Computed values

MoRuAu (I4mm) by PET-OMAD-S (machine-learned potential) (remark: without LO-TO splitting) => highest Γ-point phonon frequency 205 cm-1